First-principles data

crystal & symmetry & system & method & remark & result \\
\hline
4H-silicon carbide & P6$_3$mc, #186 & pair made of a vanadium atom occupying a Si lattice site and a C antisite on the Si site, 4H polytype, charge -1, spin 1, on the quasi-cubic site of Si and the quasi-cubic site of Si, about C1 symmetry, nucleus: C with 4 C at 1.61 to 1.68 Å, part of the defect, 3.06 Å from the atom with the most spin & r²SCAN on HSE06 geometries & in a test radical the isotropic part was over 25% off the all-electron value & isotropic ¹³C hyperfine coupling constant 23.1 MHz; anisotropic ¹³C HFC A$_{aniso}$ (A∥ = A$_{iso}$ + 2A_aniso) 1.13 MHz \\
interstitial hydrogen near the interface between SiO$_2$ and Si(111) & - & 0.1 Å deep into amorphous SiO$_2$ (interface 1), Q = +1 bonded to 2 Si, Q = -1 bonded to 1 Si, Fermi level at the Si valence band maximum, with respect to H$_2$ molecules & r²SCAN & one site in one model; its rebonding leaves an atom further out short of a bond; not checked against measurements & formation energy for a defect charge of -1 1.28 eV \\